Calculations on a dilute Au impurity in SrRh$_{2}$Ga$_{2}$ (space group Fddd) with r²SCAN (remark: it replaces Rh; with a chemical potential of -1.02 eV for the replaced atom) yield a solution energy E$_{sol}$ (elemental solute reference) of -0.23 eV.
With r²SCAN, we obtain for a dilute Si impurity in rock-salt ScS (space group Fm$\bar{3}$m) (remark: it replaces S; with a chemical potential of -4.1 eV for the replaced atom) a solution energy E$_{sol}$ (elemental solute reference) of -1.75 eV.
Calculations on a dilute B$_{Ge}$ center in La$_{3}$In$_{4}$Ge (space group I4/mcm) with r²SCAN (remark: with a chemical potential of -0.89 eV for the replaced atom) yield a solution energy E$_{sol}$ (elemental solute reference) of 2.04 eV.
Calculations on a dilute Mn solute in WCo7 (space group P-6m2) with r²SCAN (remark: it replaces W; with a chemical potential of 0.0 eV for the replaced atom) yield a solution energy E$_{sol}$ (elemental solute reference) of -0.67 eV.
Calculations on a dilute Cu impurity in 1T'-MoTe$_{2}$ with r2SCAN+rVV10 (remark: it replaces Mo; with a chemical potential of -0.87 eV for the replaced atom) yield a solution energy E$_{sol}$ (elemental solute reference) of 1.16 eV.
With r²SCAN, we obtain for a dilute Al impurity in Pt$_{2}$ZrGa (space group Cmcm) (remark: it replaces Ga; with a chemical potential of -0.72 eV for the replaced atom) a solution energy E$_{sol}$ (elemental solute reference) of -1.18 eV.
Calculations on a dilute In impurity in Zr$_{3}$Ge (space group P4$_{2}$/n) with r²SCAN (remark: it replaces Ge; with a chemical potential of -2.42 eV for the replaced atom) yield a solution energy E$_{sol}$ (elemental solute reference) of -0.43 eV.
Calculations on a dilute Zn impurity in Ni$_{3}$B (space group Pnma) with r²SCAN (remark: it replaces Ni; with a chemical potential of -0.1 eV for the replaced atom) yield a solution energy E$_{sol}$ (elemental solute reference) of -0.03 eV.